{"compound": "Nb₂Ta₂CN", "space_group": "P3m1", "system": "(112̄0) biaxial strain, ε_∥ = +2%, ε_⊥ = 0", "method": "PET-OMat-S (machine-learned potential)", "remark": "without LO-TO splitting", "highest phonon wavenumber at q = 0 (without LO–TO splitting) [cm^-1]": 610}
{"compound": "Cu3Au-type Ir₃Ta", "system": "at p = 8 GPa", "method": "DFT-r2SCAN", "remark": "without LO-TO splitting", "highest phonon wavenumber at q = 0 (without LO–TO splitting) [cm^-1]": 188}
{"compound": "ordered Cd₀.₂Mg₀.₈S₀.₄Se₀.₆", "space_group": "R3m", "method": "DFT-PBEsol", "remark": "without LO-TO splitting", "highest phonon wavenumber at q = 0 (without LO–TO splitting) [cm^-1]": 380}
{"compound": "LaSi2", "space_group": "I41/amd", "system": "on the lattice of YSi2", "method": "DFT-r2SCAN", "remark": "without LO-TO splitting", "highest phonon wavenumber at q = 0 (without LO–TO splitting) [cm^-1]": 450}